First-principles data

Task: estimate the HSE06 result for C on Si's site next to interstitial C in 4H-SiC in P63mc (4H polytype, charge +1, spin 1/2, on the quasi-cubic site of Si, about Cs symmetry, nucleus: C with 4 Si at 1.88 to 1.89 Å, 4.24 Å from the atom with the most spin, mean of 2 alike).
Answer: A_iso(¹³C) 10.4 MHz, b(¹³C) (where A∥ = a + 2b) 1.37 MHz, spin density integrated over the atom's Voronoi cell 0.014 electrons, s contribution to the site's PAW-sphere spin magnetisation 0.002 electrons and spin-up minus spin-down p occupation in the atom's PAW sphere 0.007 electrons

Q: What does PBEsol on HSE06 geometries give for a substitutional Be dopant paired with a substitutional Si dopant (Be_C–Si_C) in carbon in Fd-3m (charge -1, spin 1/2, about C3v symmetry, nucleus: C with 4 C at 1.52 to 1.55 Å, 2.66 Å from the atom with the most spin, mean of 3 alike)?
A: The A_iso(¹³C) is 8.92 MHz, the b(¹³C) (where A∥ = a + 2b) is 1.78 MHz and the spin density integrated over the atom's Voronoi cell is 0.013 electrons.